First-principles data

Task: estimate the PBEsol ΔSCF on r2SCAN+rVV10 geometries result for a C atom (in C4H11NSi; bonded to 2 H, N and C; one of 2 alike) of the adsorbed product of the step O-SiH2(NEt2)* + H → O-SiH(NEt2)* + H2 (earlier: SiH2(NEt2)2 binds at O-H and loses NEt2 as HNEt2) on low-cristobalite SiO2 (101) facet terminated by single silanols at 4.9/nm² (adsorbate coverage of 0.61 per nm²) (remark: not checked against measurements; the product may have lower forms).
Answer: core-level C 1s binding-energy shift (relative to C bonded to 2 H, N and C in gaseous SiH2(NEt2)2) -0.03 eV

Q: What does RPBE ΔSCF on r2SCAN+rVV10 geometries give for a C atom (in C6H12; bonded to 2 H and 2 C; one of 2 alike) of reacted 3-hexyne (turned into C6H11 (with H from the slab, on H and Ru)) on Ru(0001), with a full layer of H in fcc hollows (coverage 0.99 per nm²) (remark: not checked against measurements; other products may be lower)?
A: The core-level C 1s binding-energy shift (relative to C bonded to 2 H and 2 C in gaseous hexyne, after adding the adsorbate-free surface's work function) is -2.13 eV.

Task: estimate the RPBE ΔSCF on r2SCAN+rVV10 geometries result for a C atom (bonded to 2 C and S, and to Mo of the surface) of intact adsorbed PhSH on clean Mo(110) (adsorbate coverage of 0.89 per nm²) (remark: not checked against measurements; at best metastable, as a reacted form is lower).
Answer: core-level C 1s binding-energy shift (relative to C bonded to 2 C and S in gaseous PhSH, after adding the adsorbate-free surface's work function) -1.84 eV

Task: estimate the PBEsol ΔSCF on r2SCAN+rVV10 geometries result for a C atom (bonded to 2 H, C and S) of intact adsorbed EtSH on hydroxylated (-111) face of monoclinic-phase HfO2 bearing 2.3 terminal and 2.3 bridging OH groups per square nanometer (adsorbate coverage of 0.76 per nm²) (remark: not checked against measurements).
Answer: core-level C 1s binding-energy shift (relative to C bonded to 2 H, C and S in gaseous EtSH) -1.17 eV